According to rev-vdW-DF2, orthorhombic HfSSe [Pmn2₁, No. 31] has an average volume per atom of 24.0 Å³/atom.

At the r²SCAN0 level, rhombohedral Ca₂AuN [R3̄m, No. 166] shows a calculated band gap Eg of 2.22 eV.